Calculated properties

| crystal | case | functional | remark | result |
|---|---|---|---|---|
| a-SiO2 with a free-OH surface coverage of 1.4 groups/nm² | etch step (*O)2Si(OH)2 + H2O(g) → (*O)Si(OH)3 + *OH (H2O breaking the Si-O back bond, with a neighbouring group of the surface as the proton's relay; once the site has reacted with 1 H2O), Si site with initial Si-O bond lengths of 1.61, 1.62, 1.63 and 1.63 Å, cleavage of the 1.63 Å bond, 1.45 nm² surface cell | r²SCAN+rVV10 | not checked against measurements; one patch of a glass that a learned potential made; one site of one small amorphous model; the surface is metastable, as it has a lower form | energy of adsorption before reaction (negative = favourable) -0.63 eV; energy change on forming the product from the separated reactants -0.23 eV; relative energy of the product at the best site found (separated reactants as zero) -0.42 eV |
| Si(111), with one H on each top Si atom | etch step (*Si)3SiI + HI(g) → (*Si)2SiI2 + *SiH (HI breaking the Si-Si back bond), 1.15 nm² cell | HSE06-D3(BJ)//r²SCAN+rVV10 with a ωB97M-V cluster correction | not checked against measurements | energy of adsorption before reaction (negative = favourable) -0.24 eV; energy change on forming the product from the separated reactants 0.59 eV |
| (001) face of fluorinated anatase TiO2 with a terminal F coverage of 4.7 per nm² | etch step HCl(g) → Cl (on 1 Ti) + H (on 1 O), with the surface's Ti-F formed (HCl splitting its H-Cl bond, starting over Ti and O), surface unit cell of 1.28 nm² | HSE06-D3(BJ)//r²SCAN+rVV10 | not checked against measurements | adsorption energy of the reactant in the initial state, negative when bound -0.18 eV; energy of the product relative to the separated reactants -0.60 eV |
| 4H-SiC(0001), with one OH on each top Si atom | reaction O-H* + TiCl4 → O-TiCl3* + HCl (first ligand exchange), 0.98 nm² cell | HSE06-D3(BJ)//r²SCAN+rVV10 | not checked against measurements; on the hexagonally stacked one of this polytype's two terraces | pre-reaction adsorption energy (negative = energetically favorable) -0.52 eV; energy of reaction ΔE_r (reactants and products both separated) -0.43 eV; ΔE from infinitely separated reactants to infinitely separated products for the best of the sites tested -0.65 eV; energy of the adsorbed products relative to the separated reactants, prior to desorption -0.78 eV; desorption energy E_des of the gaseous product 0.35 eV |
| clean (010) face of beta-Ga2O3 | etch step *Ga + *OH + HCl(g) → *Ga-Cl + H2O(g) (HCl turning OH into H2O; once the site has reacted with 1 HCl), 1.37 nm² supercell | r²SCAN+rVV10 | not checked against measurements; the surface is metastable, as it has a lower form | energy of adsorption before reaction (negative = favourable) -0.34 eV; energy of reaction for infinitely separated reactants and products 0.02 eV; ΔE (separated reactants → adsorbed products) -1.42 eV |
| H-passivated GaN(0001) (2×2) surface with N adatoms | reaction SiH2Cl2(g) + H* → SiH2Cl* + HCl(g) (exchange with a surface group; the molecule's Cl atom bonds to the surface group's H atom, and the rest of the molecule stays on the surface) at a surface N adatom, surface cell area 1.05 nm² | rev-vdW-DF2//r²SCAN+rVV10 | not checked against measurements | ΔE_ads before reaction (negative if bound) -0.30 eV; E_rxn (separated products vs. separated reactants) -0.01 eV; ΔE_rxn from the separated reactants to the adsorbed products, prior to desorption -0.37 eV; E_des of the gaseous product 0.37 eV |
| non-crystalline Si2N2O with functional groups at areal densities of 1.7 nm⁻² (NH2), 3.4 nm⁻² (OH) and 3.4 nm⁻² (NH) | etch step (*N)(*O)2SiF + HF(g) → (*N)(*O)SiF2 + *OH (HF breaking the Si-O back bond), bond cleavage at the Si initially bound to F (1.59 Å), O (1.62 Å), O (1.62 Å) and N (1.70 Å), the broken bond being 1.62 Å long, 1.18 nm² cell | rev-vdW-DF2//r²SCAN+rVV10 | not checked against measurements; one patch of a glass that a learned potential made; one site of one small amorphous model; the surface is metastable, as it has a lower form | energy of adsorption before reaction (negative = favourable) -0.78 eV; relative energy of the product at the best site found (separated reactants as zero) -0.39 eV |
| amorphous HfO2 with 6.7 OH per nm² | reaction O-Zr(C5H5)(NMe2)2* + H2O → O-Zr(C5H5)(NMe2)(OH)* + HNMe2 (co-reactant's ligand exchange; following O-H* + ZrCp(NMe2)3 → O-Zr(C5H5)(NMe2)2* + HNMe2; the grafted Zr is bonded to one O and one OH of the surface), 1.19 nm² cell | RPBE//r²SCAN+rVV10 | not checked against measurements; one patch of a glass that a learned potential made | pre-reaction adsorption energy (negative = energetically favorable) -0.20 eV; energy of reaction ΔE_r (reactants and products both separated) -0.80 eV; ΔE from infinitely separated reactants to infinitely separated products for the best of the sites tested -1.57 eV; energy of the adsorbed products relative to the separated reactants, prior to desorption 0.19 eV; desorption energy E_des of the gaseous product -0.99 eV |
| ZrO2(-111) (monoclinic, fluorinated surface, 18.0 F/nm²) | ligand transfer F* + SiCl4 → Cl* + SiFCl3, which hands Cl to a top Zr atom (originally bonded to 5 F and 3 O; already with 1 Cl in place of as many F), surface unit cell of 1.33 nm² | ωB97M-V//r²SCAN+rVV10 | not checked against measurements; the starting surface has a lower form; the surface is metastable, as it has a lower form | adsorption energy of the reactant in the initial state, negative when bound -0.50 eV; ΔE_rxn (separated reactants → adsorbed products, before desorption) 0.12 eV; E_rxn for the most stable form of the surface found, isolated reactants to isolated products 0.03 eV |
| a-Si3N4 surface at coverages of 4.3 nm⁻² for NH2 and 4.3 nm⁻² for NH | etch step (*N)2(*NH)SiF + H2O(g) → (*N)2SiF(OH)···*NH2 (H2O adding across the Si-N back bond (to *NH)), Si centre, starting bond lengths Si–F 1.61 Å, Si–N 1.70, 1.78 and 1.82 Å, surface area per cell 1.16 nm² | RPBE//r²SCAN+rVV10 | not checked against measurements; one patch of a glass that a learned potential made; one site of one small amorphous model; the surface is metastable, as it has a lower form | energy of adsorption before reaction (negative = favourable) -0.22 eV |
| a-InGaZnO4 at a surface coverage of 6.9 OH/nm² | reaction O-ZnMe* + H2O → O-Zn(OH)* + CH4 (co-reactant's ligand exchange; following O-H* + ZnMe2 → O-ZnMe* + CH4; the grafted Zn is bonded to two O of the surface), 1.16 nm² surface cell | r²SCAN+rVV10 | not checked against measurements; one patch of a glass that a learned potential made | pre-reaction adsorption energy (negative = energetically favorable) -1.05 eV; energy of reaction ΔE_r (reactants and products both separated) -0.38 eV; ΔE from infinitely separated reactants to infinitely separated products for the best of the sites tested -0.86 eV; energy of the adsorbed products relative to the separated reactants, prior to desorption -0.72 eV; desorption energy E_des of the gaseous product 0.33 eV |
| fluorinated wurtzite ZnO(10-10), with 11.9 F per nm² | ligand transfer F* + SiF3Cl → Cl* + SiF4, which hands Cl to a top Zn atom (originally bonded to 4 F and 1 O), 1.34 nm² cell | ωB97M-V//r²SCAN+rVV10 | not checked against measurements; the surface is metastable, as it has a lower form | adsorption energy of the reactant in the initial state, negative when bound -0.43 eV; E_rxn for the most stable form of the surface found, isolated reactants to isolated products -1.12 eV |
| clean InAs(001)-β2(2×4) | reaction H2S(g) → SH* + H* (dissociative adsorption; SH goes to the In atom and H to the As atom) at a threefold atom at the trench's edge and the dimer atom that it bears (bare In and bare As), 2.96 nm² cell | RPBE//r²SCAN+rVV10 | not checked against measurements | ΔE_ads before reaction (negative if bound) -0.15 eV; E(product) − E(separated reactants) -0.33 eV |
| H/InN(0001), with the reaction site excluded from the H coverage | reaction H2O(g) + C2H5* → OH* + C2H6(g) (exchange with a surface group; the molecule's H atom bonds to the surface group's C atom, and the rest of the molecule stays on the surface) at a surface In atom, 0.75 ML H coverage, H on an adjacent In, 1.30 nm² surface cell | RPBE//r²SCAN+rVV10 | not checked against measurements | ΔE_ads before reaction (negative if bound) -0.56 eV; E_rxn (separated products vs. separated reactants) -1.01 eV; ΔE_rxn from the separated reactants to the adsorbed products, prior to desorption -0.79 eV; E_des of the gaseous product -0.22 eV |
| clean (111)A surface of GaAs with 2×2 reconstruction | reaction CCl4(g) → CCl3* + Cl* (dissociative adsorption; CCl3 goes to the As atom and Cl to the Ga atom) at two bonded surface atoms (bare Ga and bare As), surface cell area 1.66 nm² | HSE06-D3(BJ)//r²SCAN+rVV10 | not checked against measurements | ΔE_ads before reaction (negative if bound) -0.52 eV; E(product) − E(separated reactants) -0.86 eV |
| zinc-blende ZnS(110) with 1 ML of H2S (one per surface Zn), one third dissociated to SH + H | reaction S-H* + Ti(NMe2)4 → S-Ti(NMe2)3* + HNMe2 (first ligand exchange), surface cell area 1.22 nm² | ωB97M-V//r²SCAN+rVV10 | not checked against measurements; the reference surface relaxed to a lower form | ΔE_ads before reaction (negative if bound) -0.80 eV; E_rxn (separated products vs. separated reactants) -1.20 eV; ΔE_rxn from the separated reactants to the adsorbed products, prior to desorption -2.02 eV; E_des of the gaseous product 0.82 eV |